lone rhodium atom on a free-standing one-layer 1H-MoSe2 membrane with one vacant Se column (two Se atoms missing) by r²SCAN+rVV10 (remark: not checked against measurements; the saddle is unconfirmed; leaving the opening costs more) → out-of-plane migration barrier through the layer from the landing site 1.43 eV
one Na atom on suspended graphene containing a single C vacancy by r²SCAN+rVV10 (remark: not checked against measurements) → out-of-plane migration barrier through the layer from the landing site 5.64 eV
single Li atom on free-standing monolayer 1H-MoS2 with a V_MoS3 vacancy complex (one Mo and three neighbouring S, cut from the upper face) by HSE06+rVV10 on r²SCAN+rVV10 geometries (remark: not checked against measurements; leaving the opening costs more) → through-layer migration barrier for an atom landing on the upper face, relative to its landing site 0.23 eV, penetration barrier from below, relative to the landing site 0.27 eV
single Ag atom on free-standing graphene with a V_C monovacancy, 6% biaxial tensile strain by rev-vdW-DF2 on r²SCAN+rVV10 geometries (remark: not checked against measurements; leaving the opening costs more) → out-of-plane migration barrier through the layer from the landing site 1.20 eV
one Ca atom on a suspended graphene membrane with a four-atom pore made by removing one C and the three atoms bonded to it by HSE06+rVV10 on r²SCAN+rVV10 geometries (remark: not checked against measurements; leaving the opening costs more) → out-of-plane migration barrier through the layer from the landing site 0.82 eV
one Zn atom on free-standing monolayer 1H-MoS2 with two neighbouring empty S columns by RPBE on r²SCAN+rVV10 geometries (remark: not checked against measurements) → out-of-plane migration barrier through the layer from the landing site 2.04 eV
lone Bi atom on a free-standing 1H-MoS2 sheet, one layer thick, with Re substituting for one Mo by r²SCAN+rVV10 (remark: not checked against measurements; assumes that the spin changes freely) → out-of-plane migration barrier through the layer from the landing site 6.73 eV
Ni single atom on pristine 1H-phase MoTe2 monolayer, free-standing by RPBE on r²SCAN+rVV10 geometries (remark: not checked against measurements) → out-of-plane migration barrier through the layer from the landing site 0.29 eV
Ag on pristine free-standing 1L h-BN (single atom) by r²SCAN+rVV10 (remark: not checked against measurements) → out-of-plane migration barrier through the layer from the landing site 8.79 eV
one Al atom on free-standing monolayer 1T-SnS2 with two S vacancies, one in each face and as close as they can be by RPBE on r²SCAN+rVV10 geometries (remark: not checked against measurements; a trap on the path costs more to leave) → out-of-plane migration barrier through the layer from the landing site 1.48 eV
one V atom on free-standing 1L 1H-MoS2 with a 21.8°-misoriented 5-7 tilt boundary with Mo-Mo bonds by RPBE on r²SCAN+rVV10 geometries (remark: not checked against measurements; leaving the opening costs more) → out-of-plane migration barrier through the layer from the landing site 0.57 eV
isolated Al atom on substrate-free 1T-TiS2 single layer with a cross-layer S vacancy pair on nearest-neighbour top and bottom sites by rev-vdW-DF2 on r²SCAN+rVV10 geometries (remark: not checked against measurements; the empty opening is metastable; assumes that the spin changes freely) → out-of-plane migration barrier through the layer from the landing site 1.22 eV